{"compound": "monoclinic Ga2O3", "system": "Ir replacing Ga, octahedral Ga site, neutral", "method": "DFT-r2SCAN", "Ir–O interatomic distance (4 closest O neighbours) [Å]": 2.05, "stretching force constant between iridium and each of its 4 nearest oxygen atoms [eV/Å²]": 11.5, "distance from Ir to each of its 5th through 6th closest O neighbors [Å]": 2.08, "k_stretch(Ir–O) for the 5th–6th nearest O [eV/Å²]": 9.0}